tetragonal Sc2AuAl4Ge2 (I4/mmm, no. 139) (using the Sc2NiAl4Ge2 cell parameters) was studied in DFT (r2SCAN), where its density of states within about 0.2 eV of the Fermi energy equals 0.340 states/eV per atom.
Within DFT-PBEsol, NaAuTeSe2 (C2/c) is found to have a heat of formation of -0.32 eV atom⁻¹.